Calculated properties

Formula, Case, Method, Remark, Segregation energy from a substitutional site in bulk Cu (negative if bound) (most stable site) [eV]
Sc at the Σ17 (410)[001] symmetric tilt grain boundary in fcc Cu, one solute atom per 0.79 nm², DFT-PBEsol, the same calculation in r2SCAN missed its lab check, -1.49